| Crystal | Space group | System | Functional | Remark | Result |
|---|---|---|---|---|---|
| InNiSc (001) | Pmma, orthorhombic | slab: large | RPBE | - | H adsorption energy (RPBE) -0.083 eV; DFT-RPBE CO adsorption energy -1.21 eV; E_ads(H) − E_ads(CO) (RPBE) 1.13 eV |
| Ta4C3 | R3m, rhombohedral | - | RPBE | - | H adsorption energy (RPBE) -0.94 eV |
| V11Ge8 (100) | Pnma, orthorhombic | - | RPBE | - | H adsorption energy (RPBE) -0.74 eV |
| SnTiSb (011) | Fddd, orthorhombic | - | RPBE | - | H adsorption energy (RPBE) 0.08 eV |
| CuGe2As3 | Cc, monoclinic | - | RPBE | - | H adsorption energy (RPBE) -0.42 eV; DFT-RPBE OH adsorption energy -0.31 eV; E_ads(H) − E_ads(OH) (RPBE) -0.11 eV |
| NbO (100) | Pm-3m, cubic | - | RPBE | - | H adsorption energy (RPBE) -0.46 eV; DFT-RPBE OH adsorption energy -1.489 eV; E_ads(H) − E_ads(OH) (RPBE) 1.03 eV |
| HgCu2GeTe3S (001) | Cm, monoclinic | - | RPBE | relaxed again to a volume 10% larger than its try's | H adsorption energy (RPBE) 0.63 eV |
| Sn3Sb4 | R-3m | (0001) surface | RPBE | relaxed again to a volume 9% larger than its try's | H adsorption energy (RPBE) 0.52 eV |
| Pt10Ba2H (010) | Cmm2, orthorhombic | - | RPBE | - | H adsorption energy (RPBE) -0.74 eV; O adsorption energy (RPBE) -0.04 eV; hydrogen adsorption energy minus oxygen adsorption energy calculated with the RPBE functional -0.70 eV |
| Hf5RbTe8 (20-1) | C2/m, monoclinic | - | RPBE | - | H adsorption energy (RPBE) 0.09 eV |
| 4H-RuBaO3 (10-10) | P6_3/mmc, hexagonal | - | RPBE | - | H adsorption energy (RPBE) -0.60 eV; DFT-RPBE CH3 adsorption energy 0.44 eV; E_ads(H) − E_ads(CH3) (RPBE) -1.04 eV |
| Pd13Ge2 | P-1, triclinic | - | RPBE | - | H adsorption energy (RPBE) -0.50 eV |
| CrB-type YCo | Cmcm | (010) surface | RPBE | - | H adsorption energy (RPBE) -0.52 eV; DFT-RPBE OH adsorption energy -1.74 eV; E_ads(H) − E_ads(OH) (RPBE) 1.21 eV |
| Ag2S (010) | Cmcm, orthorhombic | - | RPBE | relaxed again to a c axis 19% longer than its try's | H adsorption energy (RPBE) 1.21 eV |
| Pd3Te8 (10-10) | R-3, rhombohedral | - | RPBE | - | H adsorption energy (RPBE) 0.28 eV; O adsorption energy (RPBE) 1.86 eV; hydrogen adsorption energy minus oxygen adsorption energy calculated with the RPBE functional -1.58 eV |
| CePt4B | P6/mmm | (0001) surface | RPBE | - | H adsorption energy (RPBE) -0.48 eV; S adsorption energy (RPBE) -1.819 eV; hydrogen adsorption energy minus sulfur adsorption energy calculated with the RPBE functional 1.34 eV |
| Hg3Na (10-10) | P6_3/mmc, hexagonal | - | RPBE | relaxed again to an a axis 7% longer than its try's | H adsorption energy (RPBE) 0.69 eV |
| Pd13Cu3S7 | R3m, rhombohedral | - | RPBE | - | H adsorption energy (RPBE) -0.22 eV; DFT-RPBE OOH adsorption energy 3.351 eV; E_ads(H) − E_ads(OOH) (RPBE) -3.58 eV |
| WCl2 | Cmce | (100) surface | RPBE | - | H adsorption energy (RPBE) 1.56 eV |
| In5Co2Zr2Hf2 (10-1) | P2/m, monoclinic | - | RPBE | - | H adsorption energy (RPBE) -0.39 eV; N adsorption energy (RPBE) -0.76 eV; hydrogen adsorption energy minus nitrogen adsorption energy calculated with the RPBE functional 0.36 eV |
| L12 Au3Ag (111) | Pm-3m, cubic | - | RPBE | - | H adsorption energy (RPBE) 0.291 eV; DFT-RPBE CO adsorption energy -0.04 eV; E_ads(H) − E_ads(CO) (RPBE) 0.33 eV |
| AuBaSb | P6_3/mmc, hexagonal | - | RPBE | −0.19 eV on another face | H adsorption energy (RPBE) 0.159 eV |
| Nb2S3 (10-1) | P2_1/m, monoclinic | slab: large | RPBE | - | H adsorption energy (RPBE) 0.65 eV |
| Nb2S | P4/nmm | (001) surface, slab: large | RPBE | - | H adsorption energy (RPBE) 0.63 eV; Cl adsorption energy (RPBE) 0.04 eV; hydrogen adsorption energy minus chlorine adsorption energy calculated with the RPBE functional 0.60 eV |